Simulation summary

We ran HSE06 on r²SCAN geometries on a Zn atom (bonded to 4 O; 3.66 Å from the defect) at an O vacancy holding two H (charge +2; as one H on metal and a hydroxyl; the missing O was bonded to 1 Ga and 2 Zn; nearest metals Ga at 1.7 Å, Zn at 2.1 Å, Zn at 2.1 Å, Zn at 2.9 Å and Zn at 3.8 Å) in amorphous Ga-Zn oxide (Ga:Zn = 1:1) (remark: such values missed their lab check; a learned potential made the glass) and found that its nuclear quadrupole coupling constant C_Q of ⁶⁷Zn is 23.6 MHz. We ran LAK on r²SCAN geometries on a Zn atom (bonded to 4 O; 3.10 Å from the defect) at an O vacancy with one H 2.3 Å away (charge -1; as H on metal; the missing O was bonded to 2 Ga and 1 Zn; the metals nearest to the vacant site are Ga at 1.6 Å, Ga at 1.8 Å, Zn at 2.5 Å, Zn at 2.9 Å and Zn at 3.3 Å) in a-GaZnO (Ga:Zn = 1:5) (remark: such values missed their lab check; a learned potential made the glass; metals trap two of the electrons, and in HSE06 such forms are almost never as stable as charge +1) and found that its nuclear quadrupole coupling constant C_Q of ⁶⁷Zn is -8.0 MHz. We ran r²SCAN on a Zn atom (bonded to 4 O at 1.96 to 2.03 Å) in amorphous In-Zn oxide (In:Zn = 1:5) (defect-free, quenched sample 4) (remark: such values missed their lab check; a learned potential made the glass) and found that its nuclear quadrupole coupling constant C_Q of ⁶⁷Zn is -20.1 MHz and its quadrupolar asymmetry is 0.41.